Simulation summary

| Formula | Symmetry | Case | Method | Remark | Result | experiment |
|---|---|---|---|---|---|---|
| Cd<sub>3</sub>Hg<sub>2</sub>SeTe<sub>4</sub>(1 0 0) surface | Imm2, #44 | 6.8 Å film | hybrid DFT (HSE06) | - | surface energy 0.21 J/m² | - |
| LaAuIn(0 0 1) surface | Pnma, #62 | 12.3 Å film | DFT (r2SCAN) | - | mean distance to the nearest neighbour 2.928 Å; distance between the film's outermost nuclei 11.03 Å; shortest distance between two atoms 2.850 Å | - |
| Hf<sub>3</sub>AuCu<sub>2</sub>Zn<sub>3</sub>(10-10) surface | P-62m, #189 | 6.0 Å film | optB88-vdW | doubtful: it includes the strain energy of another functional's geometry | surface energy 2.55 J/m² | - |
| Cd2Zn3S5 | Cm | As substituting for S (next to 4 Zn), 1 in 15 | hybrid DFT (HSE06) | doubtful | calculated widest gap near the Fermi level 2.014 eV | - |
| Ca2Pd6Sb3 | P-62m | (10-10) surface, 6.6 Å film | optB88-vdW | - | work function 3.85 eV | - |
| Mn3FeBC3 | Pm | - | PBEsol+DMFT | - | largest lasting moment of a d shell in the paramagnet 1.964 μB; largest instantaneous moment of a d shell 2.596 μB | - |
| Ti4AuC2Sb | P-6m2 | - | PET-OMat-S (machine-learned potential) | - | formation energy -0.69 eV per atom | - |
| CuBC4N4 | P-43m | Hg substituting for Cu, 1 in 4 | DFT (r2SCAN) | - | net spin moment of the cell 0.999 μB; largest spin moment on one atom 0.471 μB | - |
| MnFeCu<sub>2</sub>Te<sub>4</sub> | P-42m, #111 | - | hybrid DFT (HSE06) | not the ground state | net magnetic moment 0.88 μB per atom | - |
| Cr2Pt6B | Fm-3m | (111) surface, 4.6 Å film | MACE-MPA-0 (machine-learned potential) | - | surface energy 1.39 J/m² | - |
| HfAuAl(11-20) surface | P-6m2, #187 | 8.8 Å film | PET-OMat-S (machine-learned potential) | - | surface energy 1.57 J/m² | - |
| Fe2CoNi2 | R-3m | - | DFT (r2SCAN) | - | volume 11.1 Å³ per atom | - |
| hexagonal UPt<sub>3</sub>(0001) surface | - | 7.4 Å film | hybrid DFT (HSE06) | doubtful: it includes the strain energy of another functional's geometry | surface energy 1.07 J/m² | - |
| Ta3MoN4 | P2/m | - | MACE-MPA-0 (machine-learned potential) | - | bulk modulus 398 GPa | - |
| NbMo3Al2C2 | P3m1 | Sn substituting for Al (next to 6 Al, 3 Mo and 3 Nb), 1 in 8 | PET-MAD-S 1.6 (machine-learned potential) | - | substitution energy 0.53 eV | - |
| BaSrHfZrO<sub>6</sub> | F-43m, #216 | - | DFT (PBEsol) | - | volume 14.2 Å³ per atom | - |
| Ca<sub>3</sub>AgIn<sub>2</sub> | P4/mmm, #123 | - | PET-OMAD-S (machine-learned potential) | - | shear modulus (Hill average) 18.16 GPa; Young's modulus (Hill average) 46.96 GPa; elastic constant C11 52.23 GPa; elastic constant C12 26.46 GPa; elastic constant C13 34.30 GPa; elastic constant C33 45.03 GPa | - |
| Fr<sub>2</sub>ScTlBr<sub>6</sub> | Fm-3m, #225 | Cl substituting for Br, 1 in 24 | hybrid DFT (HSE06) | - | calculated widest gap near the Fermi level 4.213 eV; calculated gap between filled and empty levels 4.213 eV | - |
| In<sub>4</sub>As<sub>3</sub>Sb | Pmm2, #25 | - | r²SCAN+D4 | - | calculated gap between filled and empty levels 0.000 eV | - |
| EuIrAl<sub>4</sub>Si<sub>2</sub> | P4/mmm, #123 | Zr substituting for Eu, 1 in 4 | hybrid DFT (HSE06) | - | density of states within about 0.4 eV of the Fermi level 0.209 states/eV per atom; spin polarisation near the Fermi level 4.07 %; net spin moment of the cell 20.88 μB; largest spin moment on one atom 6.946 μB | - |
| wurtzite cadmium oxide | P6<sub>3</sub>mc, #186 | - | HISS | - | calculated band gap 1.87 eV | CdO (Fm-3m): optical gap = 2.5 eV (direct) |
| Mg<sub>2</sub>SiTe<sub>4</sub> | I-42m, #121 | As substituting for Te, 1 in 20 | AM05 | - | net spin moment of the cell 1 μB; largest spin moment on one atom 0.322 μB | - |
| MgCdZn<sub>2</sub>Si<sub>2</sub>O<sub>8</sub> | Pm, #6 | - | DFT (r2SCAN) | - | calculated band gap 2.95 eV | - |
| Nb<sub>4</sub>VN<sub>5</sub> | P-6m2, #187 | H substituting for N (site 2 of 3), 1 in 20 | r²SCAN-L | - | density of states within about 0.4 eV of the Fermi level 0.253 states/eV per atom | - |
| BaCa(1 1 0) surface | P4/nmm, #129 | 9.9 Å film | DFT (LDA) | doubtful: it includes the strain energy of another functional's geometry | surface energy 0.55 J/m² | - |
| Mg3Pt3Al2 | P63/mcm | neutral Al vacancy, 32-atom cell, from the pure elements | BEEF-vdW | doubtful | formation energy 2.03 eV | - |
| Ti<sub>5</sub>S<sub>4</sub> | I4/m, #87 | - | DFT (PBEsol) | - | elastic constant C33 206.6 GPa; elastic constant C44 75.12 GPa; Poisson's ratio (Hill average) 0.276; longitudinal speed of sound in a polycrystal 6.471 km/s; transverse speed of sound in a polycrystal 3.601 km/s; elastic Debye temperature 474.9 K | - |
| IrBiSb | P-1, #2 | neutral Bi-on-Sb antisite, 36-atom cell, from the pure elements | DFT (r2SCAN) | - | formation energy 0.66 eV | - |
| BaMnRhP₂ | #119 | - | DFT (LDA) | - | density of states within about 0.4 eV of the Fermi level 0.582 states/eV per atom | - |
| CdZnTe<sub>2</sub> | R3m, #160 | neutral Te monovacancy (site 5 of 8), 48-atom cell | DFT (PBEsol) | - | mean outward shift of the defect site's first shell of neighbours -0.669 Å; largest shift of a host atom 0.971 Å | - |
| ScRh<sub>3</sub>B | Pm-3m, #221 | - | DFT (r2SCAN) | - | density of states within about 0.4 eV of the Fermi level 0.507 states/eV per atom | - |
| HfZr<sub>2</sub>SiC<sub>4</sub>(11-20) surface | P3m1, #156 | 5.2 Å film | PET-OMat-S (machine-learned potential) | - | surface energy 1.34 J/m² | - |